Cr4N (Cmmm) by r2SCAN -> d_max from N to its first coordination shell 1.931 Å
MoN3Sc (Ama2), +3% biaxial strain in the (100) plane by HSE06 -> d_max from N to its first coordination shell 1.928 Å, relative change in the (100) interplanar spacing -2.213 %
AlGaN3Sc (Imm2), -0.75% uniaxial strain along [010] by PBEsol -> d_max from N to its first coordination shell 2.192 Å, strain averaged over the two transverse directions 0.208 %
wurtzite-derived Mg2N3Sb, -0.8% uniaxial strain along [001] by r2SCAN -> d_max from N to its first coordination shell 2.159 Å, strain averaged over the two transverse directions 0.213 %
Al3InN4 (Pm), -2% biaxial strain in the (010) plane by r2SCAN -> d_max from N to its first coordination shell 2.138 Å, relative change in the (010) interplanar spacing 1.466 %
Al3Ga2N5 (Imm2), at 20 GPa by r2SCAN -> d_max from N to its first coordination shell 1.909 Å, volumetric change -7.894 %
InGa3As3N (Pm), +3.6% uniaxial strain along [001] by r2SCAN -> d_max from N to its first coordination shell 1.988 Å, strain averaged over the two transverse directions -0.807 %
Al2BN3 (Cc), -2% biaxial strain in the (100) plane by r2SCAN -> d_max from N to its first coordination shell 1.909 Å, relative change in the (100) interplanar spacing 0.667 %